Simulation summary

r2SCAN+rVV10 predicts that the band of the Si-O stretch of O bonded to Hf and Si (one mode per cell) at the reacting site after the step O-H* + Hf(NEtMe)4 → O-Hf(NEtMe)3* + HNEtMe on amorphous SiO2 with 4.1 OH/nm² (1.5 nm² cell) (remark: one small patch, and a learned potential made the glass; the product may have lower forms) has a contrib. of named motion to band of 45 %.
PBEsol predicts that the band of the symmetric C-H stretch of CH3 bonded to Si (3 modes per cell) at the reacting site after the step S-H* + SiMe3(NMe2) → S-SiMe3* + HNMe2 on (2×1)-reconstructed Ge(100) surface with each dimer capped by one SH and one H and all SH on the same side of the row (1.3 nm² cell) (remark: the product may have lower forms) has an ω_harm (intensity-weighted mean) of 2944 cm-1.
DD-r2SCAN gives a F-for-O substitution neighboring an Al-for-Si substitution in zircon (ZrSiO4) (in its lowest form at each charge) (remark: not checked against measurements) a lowest eigenvalue of the elastic dipole tensor in charge state 0 (positive for lattice expansion) of 2.1 eV, a middle principal value of the elastic dipole tensor Pij at q = 0 (positive = expands the crystal) of 6.4 eV and a largest principal value of the elastic dipole tensor in charge state 0 (positive for lattice expansion) of 11.9 eV.
DD-r2SCAN gives substitutional Se neighboring substitutional Se in silicon (Si) (in its lowest form at each charge) a relaxation volume of the defect with charge 0 of 8.9 Å^3, a rate of change of formation energy with (001) in-plane biaxial tensile strain at charge 0 of -69 meV/%, a strain derivative of the defect formation energy for uniaxial stress along [110] (tensile strain positive), charge state 0, minimum over defect orientations of -48 meV/% and a highest slope of formation energy vs. tensile strain among defect orientations, uniaxial stress along [110], charge 0 of -17 meV/%.
HSE06 predicts that a Mg-for-Si substitution neighboring a Be-for-Si substitution in 4H-silicon carbide (4H polytype, charge -1, spin 1/2, on the hexagonal site of Si and the hexagonal site of Si, about C1 symmetry, nucleus: C with 3 Si at 1.86 to 1.91 Å, 5.5 Å from the atom with the most spin) (remark: may be spin-contaminated) has an isotropic ¹³C hyperfine coupling constant of -41.1 MHz, an axial component b of the carbon-13 hyperfine tensor (A∥ = a + 2b) of -23.3 MHz, a spin density integrated over the atom's Voronoi cell of -0.252 electrons, a site-projected net spin of s character (PAW sphere) of -0.010 electrons and an atomic p spin population ρp (PAW sphere) of -0.134 electrons.
LAK on r2SCAN geometries gives an O atom (bonded to 2 In and 1 Ga; 2.79 Å from the defect) at interstitial H (charge -1; as H on metal; nearest metals Ga at 1.6 Å, In at 1.9 Å, Ga at 2.9 Å, Ga at 3.3 Å and In at 3.6 Å) in amorphous indium-gallium oxide (1:2 In:Ga) (remark: such values missed their lab check; a learned potential made the glass; usually not the lowest form at this charge) a C_Q (e²qQ/h) of ¹⁷O of 5.72 MHz.
PBEsol gives Hf0.5Zr0.5O2 in the polar orthorhombic Pca2_1 structure with Gd replacing 12.5% and Si replacing 6.25% of the cations, charge-balanced by vacancies on 3.12% of the O sites (stress-free, one quasi-random Hf13Zr13Gd4Si2O62 cell) (remark: not checked against measurements; a more distorted form of the stress-free polar phase is lower) a BH of 182 GPa and a G_VRH of 81 GPa.
HSE06 gives Mn on Ga's site in InGaZnO4 (space group P2/m) (Ga and Zn ordered in rows, charge -1, spin 5/2, about Cs symmetry, nucleus: O with 2 Zn at 1.93 Å, 1 Ga at 2.01 Å and 1 Mn at 2.06 Å, 2.06 Å from the atom with the most spin) an atomic p spin population ρp (PAW sphere) of 0.031 electrons.
r2SCAN on HSE06 geometries predicts that a missing N atom neighboring a Be-for-Al substitution in aluminum nitride (AlN) (charge -1, spin 1/2, about Cs symmetry, nucleus: N with 4 Al at 1.87 to 1.92 Å, 3.66 Å from the atom with the most spin, mean of 2 alike) has a spin density integrated over the atom's Voronoi cell of 0.014 electrons.
RPBE predicts that a single Co adatom on Ru(0001) with Ga in a quarter of its top layer (remark: not checked against measurements; the added element's arrangement is assumed) has a hopping barrier along the easiest diffusion direction of 0.542 eV.
transition-state theory on r2SCAN+rVV10 predicts that the reaction Si-N + H2S → Si-SH + H-N of one molecule with one Si-N bond in amorphous Si2N2O (at one 1.72 Å bond picked for a low transition state, with the attacked Si bonded to 1 O and 3 N, and the leaving N to 3 Si at angles of 87° and 122° to the bond) (remark: not checked against measurements; a learned potential made the glass; rough, as the saddle's unstable mode wasn't resolved; the attacked bond doesn't fully break; no tunnelling or back reaction) has a log10 prefactor (s⁻¹, incl. ZPE term, 25 °C) of 12.5, a decadic logarithm of the rate coefficient in s⁻¹ for a molecule in the site neighbouring the bond at 400 °C of 6.0, a log₁₀ of the pseudo-first-order rate constant per bond in s⁻¹, in equilibrium with gas at 1 bar and 400 °C of -5.5, a log10 prefactor (s⁻¹, incl. ZPE term, 400 °C) of 12.5, a decadic logarithm of the rate coefficient in s⁻¹ for a molecule in the site neighbouring the bond at 900 °C of 8.7 and a log₁₀ of the pseudo-first-order rate constant per bond in s⁻¹, in equilibrium with gas at 1 bar and 900 °C of -1.3.
harmonic transition-state theory on rev-vdW-DF2 predicts that the reaction Rh(EtCp)(cod)* → Rh(cyclo[CCH2CH2CHCHCH2CH2CH])(EtCp)* + H* on Rh(211) precovered with 7.9 O per nm² (1.78 nm² cell, cod: 1,5-cyclooctadiene) (remark: this method missed its lab check on clean surfaces' barriers; the layer rearranges into a higher form than its reference, and a lower one may exist; may be too fast, as any rise to the separated fragments isn't counted) has a 200 °C forward rate constant, log10(k/s⁻¹) of 4.8, a 300 °C forward rate constant, log10(k/s⁻¹) of 6.0, a 400 °C forward rate constant, log10(k/s⁻¹) of 7.0 and a log10 γ (reaction probability per gas-phase collision with the surface, no blocking by the layer, 300 °C) of -0.1.
r2SCAN ΔSCF gives an In atom (with a share of the trapped electrons; neighbours O at 2.17, 2.17, 2.22 and 2.32 Å; nearest metal Zn at 2.74 Å; 2.77 Å from the defect) at interstitial H (charge -1; as a hydroxyl; nearest metals Zn at 2.4 Å, Zn at 2.5 Å, Zn at 2.7 Å, Zn at 2.8 Å and In at 2.8 Å) in amorphous indium-zinc oxide (1:5 In:Zn) (remark: not checked against measurements; a learned potential made the glass; it may ionize in a larger cell; metals trap two of the electrons, and in HSE06 such forms are almost never as stable as charge +1; includes a lasting rearrangement of the glass; without the cell's charged background, about 0.2 eV higher per unit of positive charge) an In 3d core-level shift (CLS) from the mean In binding energy in the pristine film of -0.63 eV.
r2SCAN predicts that interstitial He in W (space group Pm-3n) (most stable site, He next to 4 W) has a d_min(He-W) of 1.81 Å and a He offset from the nearest ideal W position of 1.72 Å.
HISS gives a Nb-for-Cd substitution in cadmium telluride (CdTe) (net spin 1 μB at charge +2 and 2 μB at charge +1) (remark: such barriers missed their lab check, and real ones can be far lower) a classical thermal barrier for electron capture from the 1D configuration-coordinate model, starting charge state +2 of 1.83 eV, an activation barrier for capture of an electron at charge +2, Marcus model of 1.87 eV, a classical hole-capture energy barrier from the crossing of the configuration-coordinate curves, initial charge +1 of 0.08 eV and a Marcus barrier for hole capture in charge state +1 of 0.08 eV.
RPBE predicts that tin dioxide (SnO2) (space group P42/mnm) (rutile-type structure, in shear on (110) along [001], other stresses relaxed) (remark: not checked against measurements) has an engineering shear strain at peak shear stress of 28 %.
DD-r2SCAN gives a missing S atom neighboring a Cl-for-S substitution in cubic zinc sulfide (in its lowest form at each charge) (remark: the pair may not be bound; not checked against measurements) a (3+/1+) charge transition level above the VBM of 1.39 eV, a ∂(ε(+3/+1) − E_VBM)/∂P of -127 meV/GPa and a pressure coefficient of EC − ε(+3/+1) of 188 meV/GPa.
r2SCAN+rVV10 gives polar orthorhombic (Pca21) Hf0.5Zr0.5O2 with Ga on 6.25% of the cation sites and P on 6.25% of the cation sites (stress-free, one quasi-random Hf14Zr14Ga2P2O64 cell, single domain, axis 1 the long one and 3 along the polarization as counted from fluorite) (remark: not checked against measurements; functionals disagree widely) a piezoelectric modulus d33 of 0.3 pm/V and a clamped-film piezoelectric coefficient d33,f along c of -2.30 pm/V.
ωB97M-V//ωB97X-D3(BJ) predicts that the entrance-channel complex of the protolysis MoBr4(g) + CH3CH(CH3)OH(g) → Mo(CH3CH(CH3)O)Br3(g) + HBr(g) (triplet) (remark: not checked against measurements) has a H − H(separated reactants) at 298 K of -80.6 kJ/mol.
r2SCAN+rVV10 predicts that CO2 adsorbate on bixbyite In2O3(111) bearing 3.4 bridging F per nm² from fluorination (coverage 0.56 per nm², intact) (remark: a bond of the surface opens) has a surface distortion energy of 1.31 eV, a molecular deformation energy on adsorption of 2.62 eV, an adsorbate-slab interaction energy, excluding deformation energies of -4.47 eV, a nonlocal dispersion contribution to the adsorption energy of -0.22 eV, a change in zero-point energy upon adsorption of 0.07 eV and a maximum harmonic frequency of the adsorbate of 1653 cm-1.
r2SCAN predicts that an In atom (bonded to 6 O; 3.86 Å from the defect) at interstitial H (charge -1; as a hydroxyl; nearest metals In at 2.5 Å, In at 2.6 Å, In at 2.7 Å, Ga at 2.8 Å and Ga at 3.1 Å) in amorphous indium-gallium oxide (2:1 In:Ga) (remark: not checked against measurements; a learned potential made the glass; metals trap two of the electrons, and in HSE06 such forms are almost never as stable as charge +1; includes a lasting rearrangement of the glass; without the cell's charged background, about 0.2 eV higher per unit of positive charge; with the core hole its sign may differ) has an initial-state In 1s core-level binding energy shift relative to the In average in the defect-free film of 0.28 eV and an In 1s binding energy shift without final-state effects, relative to the same atom in the absence of the defect of 0.10 eV.
RPBE//r2SCAN+rVV10 predicts that the ligand transfer F* + Ga(CH3)3 → CH3* + GaF(CH3)2, which hands CH3 to a top La atom (originally bonded to 9 F) on LaF3(0001) surface (1.33 nm² cell) (remark: r2SCAN+rVV10 missed its lab check on barriers; a higher saddle may lie on the way; a lower path may exist) has an activation energy from the adsorbed state of 1.64 eV, a transition-state energy relative to the separated reactants of 1.86 eV and a reverse barrier height referenced to the adsorbed products of 0.12 eV.
HSE06-D3(BJ)//r2SCAN+rVV10 predicts that the reaction N-H* + AlMe3 → N-AlMe2* + CH4 (first ligand exchange) on GaN(10-10), with one NH2 on each top Ga and one H on each top N (0.99 nm² cell) (remark: not checked against measurements) has a ΔE_ads of the pre-reaction complex (negative when bound) of -1.63 eV, a final-state energy with the by-product desorbed, referenced to the isolated reactants of -2.14 eV, a ΔE from infinitely separated reactants to infinitely separated products for the best of the sites tested of -2.63 eV, an energy of the adsorbed products relative to the separated reactants, prior to desorption of -2.32 eV and an energy cost of releasing the product molecule from the surface into the gas phase of 0.18 eV.
rev-vdW-DF2 gives the sublimation 1/2 Zr2(C7H17N2O)2(OEt)6(s) → ZrC13H32N2O4(g) (C7H17N2O has SMILES CN(C)CC([O-])CN(C)C) (molecular crystal, space group P-1, 2 formula units per primitive cell, hypothetical packing copied from the Ti analogue, an ordered model of a disordered crystal) (remark: this method missed its lab check on differences between like compounds; this functional's sublimation energies depend on the pseudopotentials) an energy of sublimation in the static-lattice approximation of 174.5 kJ/mol and a heat of sublimation at 298 K (approximated as static energy − 2RT) of 169.5 kJ/mol.